{"formula": "MnCoFe5Ni", "sg": "P4/mmm", "xc": "PET-OMat-S (machine-learned potential)", "bulk modulus [GPa]": 151}
{"formula": "Bi4Te3Se3", "sg": "No. 166", "xc": "PET-MAD-S 1.6+D3(BJ) (machine-learned potential)", "bulk modulus [GPa]": 33}
{"formula": "Au2Li7N3", "sg": "No. 166", "xc": "PET-MAD-S 1.6 (machine-learned potential)", "bulk modulus [GPa]": 71}
{"formula": "Ga2In4As2PSb3", "sg": "No. 5", "xc": "PET-MAD-S 1.6 (machine-learned potential)", "bulk modulus [GPa]": 52}
{"formula": "PtPdSi2", "sg": "Pmn21", "xc": "PET-OMAD-S (machine-learned potential)", "bulk modulus [GPa]": 173}
{"formula": "Ni3Fe3CoMn", "sg": "No. 115", "xc": "PET-OMat-S (machine-learned potential)", "bulk modulus [GPa]": 98}
{"formula": "3C-carborundum", "xc": "LDA", "bulk modulus [GPa]": 228, "measured": "bulk modulus = 227 GPa (3C, Raman)"}
{"formula": "Fe6AlAsN2", "sg": "I-42m", "xc": "PET-OMat-S (machine-learned potential)", "bulk modulus [GPa]": 132}
{"formula": "AlInO3", "sg": "No. 160", "xc": "PBE", "bulk modulus [GPa]": 182}
{"formula": "CdZn5S3O3", "sg": "P3m1", "xc": "LDA", "bulk modulus [GPa]": 104}
{"formula": "Co16MoNbTi6", "sg": "No. 121", "xc": "SevenNet-l3i5 (machine-learned potential)", "bulk modulus [GPa]": 197}
{"formula": "Sn2GeSeTe2", "sg": "No. 156", "xc": "PET-MAD-S 1.6 (machine-learned potential)", "bulk modulus [GPa]": 28}
{"formula": "GeSiO4", "sg": "No. 65", "xc": "MACE-MPA-0+D3(BJ) (machine-learned potential)", "bulk modulus [GPa]": 258}
{"formula": "Zn4HgMgO6", "sg": "No. 8", "xc": "SevenNet-l3i5 (machine-learned potential)", "bulk modulus [GPa]": 115}
{"formula": "Al4As3P", "sg": "No. 215", "xc": "GFN1-xTB (tight binding)", "bulk modulus [GPa]": 68}
{"formula": "Sn2GeSi", "sg": "No. 25", "xc": "PET-MAD-S 1.6 (machine-learned potential)", "bulk modulus [GPa]": 53}